First-principles data

| Compound | Symmetry | Case | Method | Remark | Result |
|---|---|---|---|---|---|
| Mg2GeSiN4 | I-42m | - | LDA | - | harmonic average of the effective mass of holes over crystal directions 1.354 m₀ |
| tin(IV) fluoride | C2/c | 1 GPa | rVV10 | - | average electron effective mass 0.47 m₀ |
| C20H13Br2Sb | P-1 | - | r2SCAN+D3(BJ) | doubtful | harmonic average of the effective mass of holes over crystal directions 7.037 m₀ |
| A15 Mo3Pt | Pm-3n | - | MS1 | - | electronic density of states near the Fermi level (within about 0.2 eV) 1.014 states/eV per atom |
| Au5SbSn | P4/mmm | - | SevenNet-0 (machine-learned potential) | - | atomic volume 21.4 Å^3/atom |
| BiCl6Cs | R-3m | - | rMGGAC | - | calculated bandgap 1.44 eV |
| Ir5Pt | Cmmm | - | SevenNet-l3i5 (machine-learned potential) | - | lowest zone-center optical phonon frequency (negative if imaginary) 83.60 1/cm |
| AlBN2 | P3m1 | -0.75% isotropic strain within the (0001) plane | PBEsol | without LO-TO splitting | top zone-centre optical mode 1020 1/cm |
| Ag4InSbSn2 | Pmm2 | - | HSE06 | - | formation energy per atom 0.08 eV per atom |
| CrTaTi | Imma | - | PBEsol | - | calculated bandgap 0.00 eV |
| BeMgSe4Zn2 | Ama2 | - | r2SCAN | - | average electron effective mass 0.17 m₀ |
| alpha-carbon monoxide | P213 | under uniaxial strain of -3.6% in the [001] direction, other dimensions fixed | HSE06+D3 | - | optical transition energy (median) 12.63 eV; E_strain 2.021 meV/atom; uniaxial stress σ (positive in tension) -0.160 GPa |
| Ba2O9SrTi3 | Amm2 | -4.5% isotropic strain within the (010) plane | r2SCAN | - | average electron effective mass 0.77 m₀ |
| O6SbYZr | P312 | - | MACE-MPA-0 (machine-learned potential) | - | atomic volume 13.8 Å^3/atom |
| C2F3N | P21/c | 1.5 GPa | HSE06+D3(BJ) | - | calculated bandgap 8.58 eV |
| NaO2Yb | R-3m | - | mBJ | - | average electron effective mass 0.48 m₀ |
| germanium diiodide | P63mc | with the lattice vectors of GeAt2 | EV93 | - | average electron effective mass 0.37 m₀ |
| MoNi2 | P6/mmm | - | EAM (force field) | - | atomic volume 13.1 Å^3/atom |
| C5PbSi4 | Cm | - | PET-OMat-S (machine-learned potential) | - | bulk modulus 177 GPa |
| Co3N2 | I4/mmm | - | r2SCAN | - | magnetic moment 0.18 μ_B/atom |
| AlOSc3 | Pm-3m | +1.5% isotropic strain within the (111) plane | PBEsol | - | atomic volume 16.7 Å^3/atom |
| C6H6BFO2 | P21/c | - | GW (G0W0 from PBE) | - | calculated lowest direct band-gap energy E_dir 6.423 eV |
| Fe2NbTi3 | P4/mmm | - | HSE06 | - | second-order elastic constant C33 305.0 GPa; second-order elastic constant C44 109.2 GPa; isotropic Poisson ratio (VRH) 0.259; polycrystalline P-wave velocity 6.918 km s⁻¹; shear sound speed (polycrystalline) 3.944 km s⁻¹; Debye temperature from elastic constants 538.1 K |
| CaMgPb2P4 | Ama2 | - | PBEsol | - | electronic density of states near the Fermi level (within about 0.4 eV) 0.280 states/eV per atom; energy relative to the I-4 ordering 52.22 meV/atom |